Computed values

With transition-state theory on r2SCAN+rVV10 (no better than guessing on published processes), we obtain for the initial uptake of dicarbonyl(methylcyclopentadienyl)(nitrosyl)molybdenum after the inhibitor acetylacetone (enol) (100 Pa; a layer with a one-molecule gap in each cell wherever it stays) on bare W(110) versus amorphous Si3N4 with 4.3 NH2 and 4.3 NH per nm² (precursor at 10 Pa) (remark: this method missed its lab check on sticking probabilities; first steps on ideal surfaces, not a film's selectivity; one patch of a glass that a learned potential made; the slab has a lower form; this approach missed its lab check on selectivity; uptake on W(110) may be too high) a log10 of the uptake rate ratio of W(110) to Si3N4 at 150 °C of 11.4, a log10 of the uptake rate ratio of W(110) to Si3N4 at 250 °C of 10.3 and a log10 of the uptake rate ratio of W(110) to Si3N4 at 350 °C of 9.5.